monoclinic HfO2 [P2_1/c], complex of H in an interstitial position and an O self-interstitial (H_i–O_i), net spin 1 μB at charge +2 and 0 μB at charge +1, in a metastable form at charge +1
functional: DFT-r2SCAN
remark: the pair isn't bound at some charges; one vibration describes it poorly; one charge is only metastable; from an extrapolated curve; such barriers missed their lab check, and real ones can be far lower
electron capture barrier from Marcus theory (initial charge state +2): 1.82 eV

4H-SiC [P6_3mc], complex of a C-site vacancy and H in an interstitial position (V_C–H_i), on the hexagonal site of C, net spin 0 μB at charge +3 and 1 μB at charge +2, in a metastable form at charge +3
functional: DFT-r2SCAN
remark: one charge is never the lowest (negative U); other motions may carry the capture; the carrier changes its orbital on the way; one vibration describes it poorly; such barriers missed their lab check, and real ones can be far lower
electron capture barrier from Marcus theory (initial charge state +3): 0.86 eV